Simulation summary

At the PBEsol level, PdNiSi [P3m1] (+1.5% uniaxial strain along [1-100]) shows a density of states within about 0.2 eV of the Fermi energy of 0.507 states/eV per atom, an E_strain of 0.830 meV atom⁻¹ and a uniaxial stress (+ tensile, − compressive) of 1.070 GPa.
At the PET-OMat-S (machine-learned potential) level, orthorhombic osmium manganese oxide (OsMnO4) [#65] (remark: doubtful: it relaxed to a cell whose proportions differ from the given one's by over 8%; without LO-TO splitting) shows a highest Γ-point phonon frequency of 720 cm-1.
At the rev-vdW-DF2 level, hexagonal aluminum nitride (AlN) [#187] shows a bulk modulus B of 103 GPa. Experimentally, AlN (wurtzite, P63mc) has a bulk modulus of 202 GPa.
According to PBEsol, beta-Si3N4 [#176] (+3.6% uniaxial strain along [1-100], other dimensions held) has a calculated band gap E_g of 4.0 eV. When unstrained Si3N4 (amorphous) is measured, the band gap is 5.0 eV (stoichiometric).
At the r2SCAN level, rhombohedral scandium strontium tin oxide (Sc2SrSnO6) [#146] (remark: doubtful) shows a hole conductivity effective mass (directional harmonic mean) of 2.542 m_e.
At the PBE level, LuScMn12P7 [Pm] shows a magnetization M of 0.2 μ_B/atom.
At the PBEsol level, Na2Li3F5 [I4/mmm] (-1.5% biaxial strain in the (001) plane) (remark: doubtful) shows a hole conductivity effective mass (directional harmonic mean) of 3.076 m_e.
At the SevenNet-l3i5 (machine-learned potential) level, monoclinic In5NAs4 [#8] (remark: without LO-TO splitting) shows a highest Γ-point phonon frequency of 382 cm-1.
According to PET-OMat-S (machine-learned potential), Cu6FeGeS8 [F-43m] has a V/N of 18 Å3/atom.
At the PET-OMat-S (machine-learned potential) level, tetragonal strontium titanium chromium oxide (Sr2TiCrO6) [#123] shows a bulk modulus B of 157 GPa.
At the PBE level, tetragonal ordered Zr0.5Ti0.5O2 [#119] (-1.5% uniaxial strain along [001]) shows a frequency of the lowest Γ-point optical mode (negative values denote imaginary frequencies) of -179.9 cm-1.
According to r2SCAN, orthorhombic intermetallic Ru2NiAl3 [#47] (remark: doubtful: it includes the strain energy of another functional's geometry) has a formation energy per atom of -0.8 eV/atom.
At the PBE+U level, rhombohedral Cs2MnI6O18 [#148] shows a magnetization M of 0.1 μ_B/atom.
At the AM05 level, rhombohedral ordered Ge0.5Si0.5O2 [#166] (remark: doubtful: it includes the strain energy of another functional's geometry) shows a formation energy per atom of -2.1 eV/atom.
According to PET-OMat-S (machine-learned potential), rhombohedral intermetallic RuRh [#166] has a V/N of 14 Å3/atom.
According to PBEsol, monoclinic ordered Hf0.125Ti0.875Si0.875Ge0.125 [#6] has a density of states within about 0.4 eV of the Fermi energy of 0.392 states/eV per atom.